Calculated properties

surface reaction MoO2Br2_ads → MoO2Br_ads + Br_ads on Mo(110) with 10.7 × 10¹⁴ cm⁻² of preadsorbed Si, slab cell with a surface area of 1.12 nm² by harmonic transition-state theory on r2SCAN+rVV10//rev-vdW-DF2 (remark: the same calculation in rev-vdW-DF2 missed its lab check on clean surfaces' barriers; an adsorbed state may be short-lived; no saddle, as the path falls straight to the products; may be too fast, as any rise to the separated fragments isn't counted) → base-10 logarithm of the forward reaction rate constant in s⁻¹ at 200 °C 12.9, base-10 logarithm of the forward reaction rate constant in s⁻¹ at 300 °C 12.8, base-10 logarithm of the forward reaction rate constant in s⁻¹ at 400 °C 12.8